DFT results

monoclinic ZrSnSe2Te2 [P2/m], ultrathin sheet, layer count 2; DFT (LDA); calculated band gap: 0.00 eV
InP; DFT (PBE); calculated band gap: 0.79 eV [lab value: band gap = 1.35 eV (sphalerite, at Γ)]
trigonal CdSnMoO6 [P312]; HSE06@PBE; calculated band gap: 3.53 eV
Al2Cu, thin (101)-oriented layer, around 10 angstroms thick, outermost copper swapped out for platinum; DFT (r2SCAN); calculated band gap: 0.00 eV